Q: What does r2SCAN give for the (001) surface of LaNiPN (space group P4/nmm) (ending in N over La)?
A: The shift of the outer N atoms toward the vacuum, relative to the slab midplane is -0.01 Å.

Q: What does r²SCAN+rVV10 give for the orthorhombic Sc2 Se2 Te1(010) surface (space group Immm, no. 71) (top layer Sc2 Se2 Te1, then Sc2 Se2 Te1)?
A: The shift of the outer Sc atoms toward the vacuum, relative to the slab midplane is -0.16 Å, the shift of the outer Se atoms toward the vacuum, relative to the slab midplane is 0.06 Å and the shift of the outer Te atoms toward the vacuum, relative to the slab midplane is 0.57 Å.